| Formula | Symmetry | Case | Functional | Remark | Result |
|---|---|---|---|---|---|
| amorphous HfO2 with 6.7 F per nm² | - | S atom (bonded to H and C, and to Hf of the surface) of intact adsorbed EtSH, coverage 0.84 per nm² | r2SCAN on r2SCAN+rVV10 geometries | one small patch, and a learned potential made the glass; the surface is metastable, as it has a lower form | S Bader charge (ground state) -0.03 e; q<sub>Bader</sub>(S) with the core hole (hole charge included) -0.06 e; screening electrons gained by the adsorbate with the core hole (Bader count, which overstates charge transfer) 0.15 |
| monoclinic ZrO2 | P21/c | Ga on Zr's site next to Si on Zr's site, charge 0, spin 1/2, about C1 symmetry, nucleus: Si with 4 O at 1.64 to 1.66 Å, part of the defect, 2.88 Å from the atom with the most spin | DD-PBE0 on HSE06 geometries | a lower, rearranged state exists; the isotropic part lacks core polarization | Fermi-contact hyperfine coupling a for silicon-29 18.0 MHz; b(²⁹Si) (A∥ = a + 2b) -0.63 MHz |
| amorphous GaZnO_x (Ga/Zn = 5/1) | - | O atom (bonded to 3 Ga; 1.65 Å from the defect) at interstitial H (charge -1; as a hydroxyl; nearest metals Ga at 2.3 Å, Ga at 2.5 Å, Ga at 2.6 Å, Zn at 2.7 Å and Ga at 2.9 Å) | r²SCAN | such values missed their lab check; a learned potential made the glass; metals trap two of the electrons | ¹⁷O C_Q 4.00 MHz; asymmetry η<sub>Q</sub> of the quadrupole coupling tensor 0.56 |
| OH-terminated α-Al<sub>2</sub>O<sub>3</sub>(0001) with terminal and bridging OH densities of 5.1 and 5.1 nm⁻², respectively | - | surface O atom (bonded to 2 H and Al; donating an H bond to O; 0.3 Å below the adsorbate-free surface's top heavy atom) beside intact adsorbed pyridine, at a coverage of 0.73/nm² | PBEsol ΔSCF on r2SCAN+rVV10 geometries | a bond of the surface opens | O 1s BE (vs. E<sub>vac</sub> of the adsorbate-free surface, one-point calibration to experiment) 539.17 eV; O 1s core-level shift with respect to the substrate line 2.66 eV |
| aqueous Ge(SiH<sub>3</sub>)(OH)<sub>2</sub>-SiH<sub>3</sub> + OH⁻ reaction (Ge–Si cleavage, SiGe cluster model) | - | associative path, 1 extra explicit water, 1 M etchant | ωB97M-V/SMD//B3LYP-D4 | this method missed its lab check; the change with temperature is unreliable; with so few waters the barrier may be far off; ωB97M-V's barriers for Ge and SiGe are far above those from measured etch rates | Gibbs free energy barrier at 80 °C (largest rise from the reactants or any preceding minimum) 59.4 kJ mol⁻¹; log10 of the Eyring rate constant per bond (s⁻¹) at 80 °C and 1 M etchant 4.1 |
| amorphous SiO<sub>2</sub> with a surface OH density of 4.1 nm⁻² | - | band of the bend of CH bonded to two C and Ru (the 3rd highest in wavenumber of 3 such; 5 modes per cell) at the reacting site before the step O-H* + O-Ru(EtCp)* → (O)2Ru* + EtCpH (earlier: Ru(EtCp)(dmpd) binds at O-H and loses dmpd as Hdmpd; dmpd = 2,4-dimethylpentadienyl), cell area 1.5 nm² | rev-vdW-DF2 | such values missed their lab check in r2SCAN+rVV10; one small patch, and a learned potential made the glass | ω<sub>harm</sub> (intensity-weighted mean) 837 cm-1 |
| O vacancy with added NH near the interface of Al2O3 on cation-terminated In0.5Ga0.5As(001) | - | d = 0.1 Å into In<sub>0.5</sub>Ga<sub>0.5</sub>As, measured from interface 1 (Al<sub>2</sub>O<sub>3</sub> on the upper, cation-terminated (001) face of In<sub>0.5</sub>Ga<sub>0.5</sub>As) | HSE | one site in one model; shallow levels aren't counted; includes a wider rearrangement of the stack | stable charge state for E<sub>F</sub> from E<sub>V</sub> to E<sub>C</sub> in In<sub>0.5</sub>Ga<sub>0.5</sub>As 0.00 e |
| otherwise H-covered Si(110) | - | reaction PH2* + H* → PH* + H2(g) (elimination from an adsorbed fragment; the group's H leaves with the other site's H) at two bonded surface atoms (Ge-PH2 and Ge-H), 1.25 nm² cell | rev-vdW-DF2//r2SCAN+rVV10 | not checked against measurements; the path's product lies well above the lowest | energy of the separated products relative to the initial state 1.99 eV; reaction energy to the adsorbed products, before desorption 1.91 eV; desorption energy of the gaseous byproduct 0.08 eV |
| clean hexagonal La<sub>2</sub>O<sub>3</sub>(0001) | - | ordered monolayer of the phosphonic acid C18H39O3P (R-PO(OH)2 → RPO3H* + H*, R = octadecyl, H* on a surface anion), packing density 2.99 molecules/nm², 2 per supercell | rev-vdW-DF2 | this kind of calculation missed its lab check; such changes were mostly too negative; protons moved, so the layer isn't quite the equation's product; includes a rearrangement of the surface | vacuum level shift ΔE<sub>vac</sub> on coating, excluding band bending -0.53 eV |
| monoclinic gallium oxide | - | complex of substitutional Al on the Ga site and substitutional Mg on the Ga site, charge 0, spin 1/2, on the Ga site with 6 O at a mean 2.00 Å and the Ga site with 6 O at a mean 2.00 Å, about C1 symmetry, nucleus: Al with 6 O at 1.88 to 2.00 Å, part of the defect, 2.0 Å from the atom with the most spin | HSE | the isotropic part lacks core polarization | a<sub>iso</sub>(²⁷Al) -15.9 MHz; axial part b of the aluminum-27 hyperfine interaction (A∥ = A<sub>iso</sub> + 2b) 1.05 MHz |
| Si dangling bond bonded to two O atoms and one Si atom near the interface between SiO<sub>2</sub> and Si(111) | - | 1.4 Å into the amorphous SiO2 from interface 1, total charge 0, reaction: Si• + HF → Si-F + H | RPBE | one path at one site in one model; the released atom ends up bonded, not free; not checked against measurements | initial-state energy relative to the isolated neutral dangling bond and gas-phase HF 0.16 eV; ΔE<sub>TS</sub> vs. DB⁰ + HF(g) 0.22 eV |
| a-InGaZnO (In:Ga:Zn = 2:1:3) | - | Ga atom (bonded to 4 O; 3.53 Å from the defect) at interstitial H (charge +1; as a hydroxyl; nearest metals In at 2.7 Å, In at 2.8 Å, Zn at 2.8 Å, Zn at 2.8 Å and Ga at 3.1 Å) | LAK on r2SCAN geometries | such values missed their lab check; a learned potential made the glass; includes a lasting rearrangement of the glass | ⁷¹Ga NMR quadrupolar coupling parameter C_Q 15.8 MHz |